Simulation summary

formula & space group & case & functional & remark & result \\
\hline
CBiO3 & - & 2D form & HISS & - & electron affinity χ 2.50 eV \\
Ba2NbN3 & C2/c & neutral Nb vacancy (VNb), 24-atom cell, chemical potentials of the pure elements & r²SCAN+D3(BJ)-ATM & doubtful: it includes the strain energy of another functional's geometry & E_f 11.88 eV \\
Ti3Ta3Si4 & C2 & In on the Si site (InSi) (site 3 of 3), 1 out of 12 & PBEsol & - & electronic density of states near the Fermi level (within about 0.4 eV) 0.407 states/eV per atom \\
Au6GeBi2 (0001) surface & P-3m1 & 5.8 Å thick layer & LDA & - & computed band gap 0.00 eV \\